At the r²SCAN level, La5In4Sn (P4/mmm) shows an unscreened Drude plasma frequency ħω_p of 2.96 eV, a lowest bulk plasmon energy of 11.85 eV, a −ε_1/ε_2 at 633 nm of 0.14, a solar absorptance of an opaque sample of 40 %, a fraction of daylight transmitted by a 10-nm-thick film of 21 % and an energy width ΔE of the hyperbolic window of 0.00 eV.
At the r²SCAN+rVV10 level, triclinic C14H24N6Rb2 (P-1) shows a Rb 4p orbital occupancy per atom of 6.0, an occupied Rb 4p band center relative to the valence band maximum of -12.54 eV, a C 2p orbital occupancy per atom of 2.6, an occupied C 2p band center relative to the valence band maximum of -7.20 eV, a N 2p orbital occupancy per atom of 3.7 and an occupied N 2p band center relative to the valence band maximum of -6.65 eV.
At the r²SCAN + spin-orbit coupling level, monoclinic Na2S3 (C2/c) shows a SOC-induced valence-band spin splitting of 0.00 meV, an α (VB spin splitting) of 0.00 eV Å, a conduction-band spin splitting Δ_c of 0.00 meV and a conduction band spin splitting parameter α_c of 0.00 eV Å.
According to r²SCAN, tetragonal Fe4NiPt4 (I4/mmm) has an EFG V_zz (Fe) of -1.41 ×10²¹ V/m², a Fe quadrupolar asymmetry parameter η_Q of 0.83, an EFG V_zz (Ni) of 1.55 ×10²¹ V/m², a Ni quadrupolar asymmetry parameter η_Q of 0.00, a magnitude of the Ni quadrupole coupling constant of 6.06 MHz and a Ni NQR frequency ν_NQR (highest line) of 3.03 MHz.
At the r²SCAN shifted to the HSE06 gap level, orthorhombic Na2YbWO4(PO4) (Ibca) shows a long-wavelength refractive index of 1.62, a high-frequency dielectric constant of 2.61, a real part of the complex refractive index at 589 nm of 1.63, a static electronic birefringence of 0.038, a Δn at 589 nm of 0.040 and an Abbe's number of 75.
At the r²SCAN level, monoclinic Ca3U2PuN6 (C2/m) shows a local magnetic moment on U of 1.27 Bohr magnetons and a local magnetic moment on Pu of 4.23 Bohr magnetons.
At the r²SCAN+rVV10 level, monoclinic CsAuSb2 (C2/m) shows a density of states at the Fermi energy including spin-orbit interaction of 0.03 per eV per atom.
According to r²SCAN, Yb3YS6 (P21/m) has an ytterbium 5d density of states at the Fermi energy per eV per ytterbium atom of 0.033, an ytterbium 4f density of states at the Fermi energy per eV per ytterbium atom of 1.37, an yttrium 4d density of states at the Fermi energy per eV per yttrium atom of 0.025 and a sulfur 3p density of states at the Fermi energy per eV per sulfur atom of 0.19.
According to r²SCAN, orthorhombic PrNiGe2 (Cmcm) has a L* (CIELAB colour) of 74, a CIELAB a* of 1, a colour coordinate b* of 0.00 and a C* (CIELAB color) of 1.
According to r²SCAN, Y3Pt2 (P4/mbm) has an Y 4d orbital occupancy per atom of 2.0, an occupied Y 4d band centre relative to E_F of -2.45 eV, a Pt 5d orbital occupancy per atom of 9.0 and an occupied Pt 5d band centre relative to E_F of -3.62 eV.
According to r²SCAN+U, monoclinic K2CuSi4O10 (P21/m) has a mean atomic spin moment of copper including its induced spin density of 1 Bohr magnetons.
According to r²SCAN, orthorhombic Mg5Tl2 (Ibam) has a closest Mg–Tl contact distance of 2.92 Å.
According to r²SCAN+rVV10, Sn4AsTe2Se (P2/m) (remark: metallic, and in good metals electrons carry most of the heat) has a Pugh's ductility index (B/G) of 2.08, a speed of longitudinal sound waves of 3.72 km s⁻¹, a transverse speed of sound of 2.01 km s⁻¹, a mean acoustic wave velocity of 2.25 km s⁻¹, a Debye temperature of 220 K and a κ_min of 0.47 W/m·K.
According to r²SCAN, tetragonal Y2Pd5Cu2Zn (P4/mbm) has a volume-specific absorption cross-section σ_abs/V of a small sphere in H₂O (400–700 nm) of 17 μm²/μm³ and a volume-specific absorption cross-section σ_abs/V of a small sphere in H₂O (700–1350 nm) of 4.5 μm²/μm³.
According to r²SCAN, tetragonal Ir2FeGa (P4/mmm) has an EFG V_zz (Fe) of -0.33 ×10²¹ V/m², a Fe quadrupolar asymmetry parameter η_Q of 0.00, an EFG V_zz (Ga) of -1.97 ×10²¹ V/m², a Ga quadrupolar asymmetry parameter η_Q of 0.00, a magnitude of the Ga quadrupole coupling constant of 8.15 MHz and a Ga NQR frequency ν_NQR (highest line) of 4.07 MHz.
At the r²SCAN+rVV10 level, triclinic C12H14N2O3 (P-1) shows a closest C–H contact distance of 1.08 Å, a closest C–O contact distance of 1.22 Å, a closest O–N contact distance of 1.23 Å, a closest C–N contact distance of 1.36 Å and a first-neighbor distance r(C–C) of 1.37 Å.